Simulation summary

GaPH₃I₃ in R3 by HSE06 with spin-orbit coupling => excess of the least direct gap over the band gap with spin-orbit coupling in HSE06 0.00 eV, overall share of the valence edge's spins on one axis in HSE06 50 %, valley splitting of the valence edge in HSE06 0.000 meV
SrKAs in P6₃/mmc by hybrid DFT (HSE06) => net magnetic moment 0.00 μB/atom
TlK₃Cl₄ in Pm-3m by r²SCAN with spin-orbit coupling => spin splitting at the valence edge in r2SCAN 0.000 meV, Rashba coefficient of the valence edge in r2SCAN 0.00 eV Å, split-off energy of the conduction edge in r2SCAN 1.12 eV, spin splitting at the conduction edge in r2SCAN 0.000 meV, Rashba coefficient of the conduction edge in r2SCAN 0.00 eV Å
Al₄NiCoLi in P4/mmm by DFT (r2SCAN) => volume 13.5 Å³/atom
RuLuB₂ in Pnma by DFT (r2SCAN) => formation energy -0.71 eV/atom
Cu₅Y₆Ca₃Si₅ in Amm2 by DFT (r2SCAN) (remark: the magnetic order is undecided) => largest atomic moment 0.06 μB, magnetisation 0.01 T, size of the spin polarisation at Fermi level 1 %, lead of parallel spins over the best other order 3 meV per magnetic atom
InCl3 in P63/mmc by the Bethe-Salpeter equation (on r²SCAN's bands) => total oscillator strength of the first bright exciton 0.53 per nm³, height of the lowest singlet exciton above the lowest triplet 149.3 meV, binding energy of the lowest singlet exciton by the Bethe-Salpeter equation 1.633 eV, height of the first bright exciton above the lowest singlet 926 meV
SnLi in P4/mmm by isotropic Eliashberg theory in PBEsol => superconducting temperature by isotropic Eliashberg theory 1.4 K
TlAuYLi in F-43m by DFT-PBEsol => volume 19.8 Å³/atom
magnesium oxide in Pm-3m by hybrid DFT (HSE06) => theoretical band gap 4.24 eV; vs experiment: MgO (rock-salt, Fm-3m): band gap = 7.8 eV (approximate)
HfK₂S₂F₂ in Pbam by hybrid DFT (HSE06) => theoretical band gap 2.85 eV
CoCuBe2 in Fm-3m by DFT (r2SCAN) => volume 9.1 Å³/atom